First-principles data

## wurtzite-type GaN with charge-balanced vacancy concentrations of 4.17% on the cation sublattice and 4.17% on the N sublattice, stress-free conditions, Ga46N46 computational cell, concerted polarization reversal of the whole cell via the layered hexagonal geometry
r²SCAN+rVV10 results
½ΔP on switching, c-axis component: 122.1 μC/cm²
mean distance moved by the anions relative to the cations: 1.240 Å
anion effective charge Z_eff averaged over its displacement: -2.93 e

## wurtzite Zn0.67Mg0.33O with Y on 4.17% of the cation sites and compensating vacancies on 2.08% of the cation sites, stress-free, one quasi-random Zn29Mg16Y2O48 cell, uniform polarization reversal through the layered hexagonal structure
r2SCAN results
½ΔP on switching, c-axis component: 72.5 μC/cm²

## wz-GaN:Sc (16.7 at.% of cations) with Sc in unbroken [0001] columns, stress-free conditions, Ga40Sc8N48 computational cell, concerted polarization reversal of the whole cell via the layered hexagonal geometry
LDA results
½ΔP on switching, c-axis component: 127.8 μC/cm²

## AlN (wurtzite), Sc content 25% of cation sites, (0001)-oriented film at 0% epitaxial strain, biaxial, one Al36Sc12N48 special quasirandom structure, uniform switching through the hexagonal layered (h-BN-type) phase
LDA results
½ΔP on switching, c-axis component: 116.6 μC/cm²